Computed values

Calculations on PbPdCa [P$\bar{6}$2m, hexagonal] with r2SCAN yield a resistivity rise at 300 K of 0.34 % per K, a resistivity at 77 K of 8.9 μΩ cm, a resistivity of 8nm wire along best of three axes at 300 K of 48 μΩ cm, a current weighted mean free path at 300 K of 6.2 nm, a Drude lifetime at 300 K of 8.5 fs and an electronic thermal conductivity by Wiedemann Franz at 300 K of 18 W/(m K).